Computed values

[LAK on r2SCAN geometries] non-crystalline In-Zn oxide of metal composition In:Zn = 5:1, In atom (neighbours O at 2.04, 2.06, 2.09 and 2.28 Å; nearest metal Zn at 3.19 Å; 1.94 Å from the defect) at an O vacancy with one H 2.3 Å away (charge 0; as H on metal; the missing O was bonded to 3 In; the metals nearest to the vacant site are In at 1.9 Å, In at 2.1 Å, In at 2.2 Å, In at 2.9 Å and In at 3.3 Å) (remark: not checked against measurements; a learned potential made the glass; it may ionize in a larger cell; the isotropic part lacks core polarization; this form is never the stable one in HSE06): A_iso(¹¹⁵In) = 1184 MHz, ¹¹⁵In HFCC (smallest-magnitude principal component) = 1129 MHz, A_mid(¹¹⁵In) (hyperfine principal value of intermediate magnitude) = 1134 MHz, A_max(¹¹⁵In) (hyperfine principal value of largest magnitude) = 1290 MHz
[LAK on r2SCAN geometries] amorphous mixed oxide of indium, gallium and zinc in the atomic proportions 2:3:1, In atom (neighbours O at 2.07, 2.08, 2.09, 2.24, 2.25 and 2.41 Å; nearest metal Ga at 3.09 Å; 7.07 Å from the defect) at an O vacancy holding one H (charge 0; as H on metal; the missing O was bonded to 1 In and 2 Ga; nearest metals Ga at 1.7 Å, In at 2.2 Å, Ga at 2.4 Å, Ga at 3.4 Å and Ga at 3.8 Å) (remark: not checked against measurements; a learned potential made the glass; the isotropic part lacks core polarization; this form is never the stable one in HSE06): A_iso(¹¹⁵In) = 64.1 MHz, ¹¹⁵In HFCC (smallest-magnitude principal component) = 59.6 MHz, A_mid(¹¹⁵In) (hyperfine principal value of intermediate magnitude) = 60.5 MHz, A_max(¹¹⁵In) (hyperfine principal value of largest magnitude) = 72.3 MHz
[LAK on r2SCAN geometries] a-InGaZnO4 at a low density of 5.24 g/cm³, In atom (neighbours O at 2.02, 2.11, 2.11 and 2.19 Å; nearest metal Ga at 3.12 Å; 1.82 Å from the defect) at an O vacancy with one H 4.1 Å away (charge 0; as H on metal; the missing O was bonded to 2 In and 1 Zn; the metals nearest to the vacant site are In at 1.8 Å, In at 1.9 Å, Zn at 2.2 Å, Zn at 2.5 Å and In at 3.5 Å) (remark: not checked against measurements; a learned potential made the glass; the isotropic part lacks core polarization; this form is never the stable one in HSE06): A_iso(¹¹⁵In) = 524 MHz, ¹¹⁵In HFCC (smallest-magnitude principal component) = 475 MHz, A_mid(¹¹⁵In) (hyperfine principal value of intermediate magnitude) = 481 MHz, A_max(¹¹⁵In) (hyperfine principal value of largest magnitude) = 615 MHz
[DFT (r2SCAN)] amorphous In-Ga-Zn oxide (In:Ga:Zn = 2:1:3), In atom (neighbours O at 2.10, 2.12, 2.19, 2.22, 2.22 and 2.29 Å; nearest metal Zn at 2.97 Å; 5.39 Å from the defect) at an O vacancy holding one H (charge 0; as H on metal; the missing O was bonded to 1 In and 2 Zn; nearest metals Zn at 1.9 Å, In at 2.2 Å, Zn at 2.2 Å, In at 2.8 Å and Zn at 3.1 Å) (remark: not checked against measurements; a learned potential made the glass; it may ionize in a larger cell; this method's Ga and In couplings were 30 to 70% too small in two measured radicals; the isotropic part lacks core polarization; this form is never the stable one in HSE06): A_iso(¹¹⁵In) = 80.5 MHz, ¹¹⁵In HFCC (smallest-magnitude principal component) = 77.7 MHz, A_mid(¹¹⁵In) (hyperfine principal value of intermediate magnitude) = 78.0 MHz, A_max(¹¹⁵In) (hyperfine principal value of largest magnitude) = 85.8 MHz
[DFT (r2SCAN)] non-crystalline In-Zn oxide of metal composition In:Zn = 1:2, In atom (neighbours O at 2.13, 2.13, 2.14, 2.28 and 2.31 Å; nearest metal Zn at 2.97 Å; 2.2 Å from the defect) at an O vacancy with one H 2.0 Å away (charge 0; as H on metal; the missing O was bonded to 2 In and 2 Zn; the metals nearest to the vacant site are Zn at 1.9 Å, In at 2.0 Å, In at 2.2 Å, Zn at 3.0 Å and Zn at 3.3 Å) (remark: not checked against measurements; a learned potential made the glass; it may ionize in a larger cell; this method's Ga and In couplings were 30 to 70% too small in two measured radicals; the isotropic part lacks core polarization; this form is never the stable one in HSE06): A_iso(¹¹⁵In) = 579 MHz, ¹¹⁵In HFCC (smallest-magnitude principal component) = 554 MHz, A_mid(¹¹⁵In) (hyperfine principal value of intermediate magnitude) = 554 MHz, A_max(¹¹⁵In) (hyperfine principal value of largest magnitude) = 629 MHz
[DFT (r2SCAN)] non-crystalline In-Ga oxide of metal composition In:Ga = 1:2, In atom (neighbours O at 2.10, 2.12, 2.15 and 2.34 Å; H at 1.83 Å; nearest metal Ga at 3.02 Å; 1.83 Å from the defect) at an O vacancy with one H 2.4 Å away (charge 0; as H on metal; the missing O was bonded to 2 In and 1 Ga; the metals nearest to the vacant site are Ga at 1.7 Å, In at 2.0 Å, In at 2.6 Å, In at 3.1 Å and Ga at 3.5 Å) (remark: not checked against measurements; a learned potential made the glass; this method's Ga and In couplings were 30 to 70% too small in two measured radicals; the isotropic part lacks core polarization; this form is never the stable one in HSE06): A_iso(¹¹⁵In) = 77.0 MHz, ¹¹⁵In HFCC (smallest-magnitude principal component) = 68.0 MHz, A_mid(¹¹⁵In) (hyperfine principal value of intermediate magnitude) = 70.0 MHz, A_max(¹¹⁵In) (hyperfine principal value of largest magnitude) = 94.0 MHz
[HSE06 on r2SCAN geometries] amorphous In-Ga-Zn oxide (In:Ga:Zn = 5:1:6), In atom (neighbours O at 2.06, 2.12, 2.18 and 2.27 Å; nearest metal Zn at 2.75 Å; 2.03 Å from the defect) with the most spin in its sphere at an O vacancy holding one H (charge 0; as H on metal; the missing O was bonded to 2 In and 2 Zn; nearest metals Zn at 1.9 Å, In at 2.0 Å, In at 2.0 Å, Zn at 2.3 Å and Zn at 3.1 Å) (remark: not checked against measurements; a learned potential made the glass; it may ionize in a larger cell; this method's Ga and In couplings were 30 to 70% too small in two measured radicals; the isotropic part lacks core polarization; this form is never the stable one in HSE06): A_iso(¹¹⁵In) = 2641 MHz, ¹¹⁵In HFCC (smallest-magnitude principal component) = 2565 MHz, A_mid(¹¹⁵In) (hyperfine principal value of intermediate magnitude) = 2571 MHz, A_max(¹¹⁵In) (hyperfine principal value of largest magnitude) = 2787 MHz
[HSE06 on r2SCAN geometries] amorphous mixed oxide of indium, gallium and zinc in the atomic proportions 2:1:1, In atom (neighbours O at 2.09, 2.10, 2.10, 2.14 and 2.17 Å; nearest metal Zn at 3.02 Å; 4.47 Å from the defect) at an O vacancy holding one H (charge 0; as H on metal; the missing O was bonded to 1 In, 1 Ga and 1 Zn; nearest metals Ga at 1.7 Å, Zn at 1.9 Å, In at 2.5 Å, In at 3.7 Å and In at 3.9 Å) (remark: not checked against measurements; a learned potential made the glass; it may ionize in a larger cell; this method's Ga and In couplings were 30 to 70% too small in two measured radicals; the isotropic part lacks core polarization; this form is never the stable one in HSE06): A_iso(¹¹⁵In) = 42.7 MHz, ¹¹⁵In HFCC (smallest-magnitude principal component) = 40.8 MHz, A_mid(¹¹⁵In) (hyperfine principal value of intermediate magnitude) = 41.0 MHz, A_max(¹¹⁵In) (hyperfine principal value of largest magnitude) = 46.5 MHz
[DFT (r2SCAN)] amorphous mixed oxide of indium, gallium and zinc in the atomic proportions 10:1:1, In atom (neighbours O at 2.09, 2.09 and 2.18 Å; H at 2.00 Å; nearest metal In at 2.98 Å; 1.88 Å from the defect) with the most spin in its sphere at an O vacancy holding one H (charge 0; as H on metal; the missing O was bonded to 4 In; nearest metals In at 1.9 Å, In at 2.0 Å, In at 2.5 Å, In at 2.9 Å and In at 4.1 Å) (remark: not checked against measurements; a learned potential made the glass; it may ionize in a larger cell; this method's Ga and In couplings were 30 to 70% too small in two measured radicals; the isotropic part lacks core polarization; this form is never the stable one in HSE06): A_iso(¹¹⁵In) = 1779 MHz, ¹¹⁵In HFCC (smallest-magnitude principal component) = 1706 MHz, A_mid(¹¹⁵In) (hyperfine principal value of intermediate magnitude) = 1717 MHz, A_max(¹¹⁵In) (hyperfine principal value of largest magnitude) = 1916 MHz
[HSE06 on r2SCAN geometries] amorphous mixed oxide of indium, gallium and zinc in the atomic proportions 1:4:1, In atom (neighbours O at 2.04, 2.07, 2.08 and 2.08 Å; nearest metal Ga at 3.37 Å; 4.01 Å from the defect) at an O vacancy with one H 2.2 Å away (charge 0; as H on metal; the missing O was bonded to 3 Ga; the metals nearest to the vacant site are Ga at 1.6 Å, Ga at 1.7 Å, Ga at 2.4 Å, Ga at 3.7 Å and Ga at 3.7 Å) (remark: not checked against measurements; a learned potential made the glass; this method's Ga and In couplings were 30 to 70% too small in two measured radicals; the isotropic part lacks core polarization; this form is never the stable one in HSE06): A_iso(¹¹⁵In) = 11.4 MHz, ¹¹⁵In HFCC (smallest-magnitude principal component) = 11.1 MHz, A_mid(¹¹⁵In) (hyperfine principal value of intermediate magnitude) = 11.3 MHz, A_max(¹¹⁵In) (hyperfine principal value of largest magnitude) = 11.7 MHz
[HSE06 on r2SCAN geometries] amorphous mixed oxide of indium, gallium and zinc in the atomic proportions 1:2:1, In atom (neighbours O at 2.05, 2.07, 2.07 and 2.14 Å; nearest metal Zn at 3.00 Å; 3.61 Å from the defect) at an O vacancy holding one H (charge 0; as H on metal; the missing O was bonded to 1 In and 2 Ga; nearest metals Ga at 1.8 Å, Ga at 2.3 Å, Ga at 3.1 Å, In at 3.4 Å and Ga at 3.5 Å) (remark: not checked against measurements; a learned potential made the glass; this method's Ga and In couplings were 30 to 70% too small in two measured radicals; the isotropic part lacks core polarization; this form is never the stable one in HSE06): A_iso(¹¹⁵In) = 29.7 MHz, ¹¹⁵In HFCC (smallest-magnitude principal component) = 29.1 MHz, A_mid(¹¹⁵In) (hyperfine principal value of intermediate magnitude) = 29.4 MHz, A_max(¹¹⁵In) (hyperfine principal value of largest magnitude) = 30.7 MHz
[DFT (r2SCAN)] amorphous mixed oxide of indium, gallium and zinc in the atomic proportions 1:3:6, In atom (neighbours O at 2.08, 2.21, 2.25, 2.26 and 2.53 Å; nearest metal Zn at 2.81 Å; 1.16 Å from the defect) with the most spin in its sphere at an O vacancy with one H 2.8 Å away (charge 0; as H on metal; the missing O was bonded to 2 In, 1 Ga and 1 Zn; the metals nearest to the vacant site are In at 1.2 Å, Zn at 1.9 Å, Ga at 2.5 Å, In at 3.2 Å and Zn at 3.4 Å) (remark: not checked against measurements; a learned potential made the glass; it may ionize in a larger cell; this method's Ga and In couplings were 30 to 70% too small in two measured radicals; the isotropic part lacks core polarization; this form is never the stable one in HSE06): A_iso(¹¹⁵In) = 4137 MHz, ¹¹⁵In HFCC (smallest-magnitude principal component) = 4073 MHz, A_mid(¹¹⁵In) (hyperfine principal value of intermediate magnitude) = 4074 MHz, A_max(¹¹⁵In) (hyperfine principal value of largest magnitude) = 4265 MHz
[HSE06 on r2SCAN geometries] amorphous mixed oxide of indium, gallium and zinc in the atomic proportions 5:1:3, In atom (neighbours O at 2.07, 2.08, 2.20 and 2.23 Å; nearest metal Zn at 3.19 Å; 2.08 Å from the defect) with the most spin in its sphere at an O vacancy holding one H (charge 0; as H on metal; the missing O was bonded to 2 In and 2 Zn; nearest metals Zn at 2.0 Å, In at 2.1 Å, In at 2.1 Å, Zn at 3.2 Å and Zn at 3.5 Å) (remark: not checked against measurements; a learned potential made the glass; it may ionize in a larger cell; this method's Ga and In couplings were 30 to 70% too small in two measured radicals; the isotropic part lacks core polarization; this form is never the stable one in HSE06): A_iso(¹¹⁵In) = 3430 MHz, ¹¹⁵In HFCC (smallest-magnitude principal component) = 3348 MHz, A_mid(¹¹⁵In) (hyperfine principal value of intermediate magnitude) = 3352 MHz, A_max(¹¹⁵In) (hyperfine principal value of largest magnitude) = 3589 MHz
[LAK on r2SCAN geometries] amorphous In-Zn oxide (In:Zn = 2:1), In atom (neighbours O at 2.05, 2.14, 2.15 and 2.22 Å; nearest metal Zn at 2.91 Å; 2.17 Å from the defect) with the most spin in its sphere at an O vacancy with one H 3.1 Å away (charge 0; as H on metal; the missing O was bonded to 3 In and 1 Zn; the metals nearest to the vacant site are In at 1.8 Å, In at 2.2 Å, In at 2.2 Å, In at 3.4 Å and In at 3.5 Å) (remark: not checked against measurements; a learned potential made the glass; the structure isn't a minimum in HSE06; the isotropic part lacks core polarization; this form is never the stable one in HSE06): A_iso(¹¹⁵In) = 935 MHz, ¹¹⁵In HFCC (smallest-magnitude principal component) = 856 MHz, A_mid(¹¹⁵In) (hyperfine principal value of intermediate magnitude) = 857 MHz, A_max(¹¹⁵In) (hyperfine principal value of largest magnitude) = 1092 MHz
[DFT (r2SCAN)] non-crystalline In-Zn oxide of metal composition In:Zn = 1:1, In atom (neighbours O at 2.10, 2.17, 2.18 and 2.20 Å; H at 1.83 Å; nearest metal In at 3.25 Å; 1.83 Å from the defect) at an O vacancy holding one H (charge 0; as H on metal; the missing O was bonded to 3 In; nearest metals In at 2.0 Å, In at 2.3 Å, Zn at 2.8 Å, In at 2.8 Å and Zn at 3.2 Å) (remark: not checked against measurements; a learned potential made the glass; it may ionize in a larger cell; this method's Ga and In couplings were 30 to 70% too small in two measured radicals; the isotropic part lacks core polarization; this form is never the stable one in HSE06): A_iso(¹¹⁵In) = -52.2 MHz, ¹¹⁵In HFCC (smallest-magnitude principal component) = -46.0 MHz, A_mid(¹¹⁵In) (hyperfine principal value of intermediate magnitude) = -54.6 MHz, A_max(¹¹⁵In) (hyperfine principal value of largest magnitude) = -56.1 MHz